Simulation summary

We ran PBEsol on HSE06 geometries on Al on In's site next to Mo on In's site in bixbyite In2O3 (Ia-3) (charge +1, spin 1, on the In site with 6 O at a mean 2.18 Å and the In site with 6 O at a mean 2.19 Å, about C1 symmetry, nucleus: Mo with 6 O at 2.01 to 2.17 Å, part of the defect and with the most spin) (remark: transition-metal guests' couplings missed their lab check; not a gapped ground state in this method; the orbital term is left out, and may be large) and found that its A_iso(⁹⁵Mo) is 45.9 MHz and its molybdenum-95 axial hyperfine coupling b (A∥ = a + 2b) is -9.20 MHz.
When Mo incorporated on the Sn sublattice (MoSn) in rutile SnO2 (P4_2/mnm) (charge +1, spin 1/2, about D2h symmetry, nucleus: Mo with 6 O at 1.94 to 1.99 Å, part of the defect and with the most spin) is calculated with r2SCAN on HSE06 geometries (remark: transition-metal guests' couplings missed their lab check; the orbital term is left out, and may be large), the A_iso(⁹⁵Mo) is 53.0 MHz and the molybdenum-95 axial hyperfine coupling b (A∥ = a + 2b) is 30.8 MHz.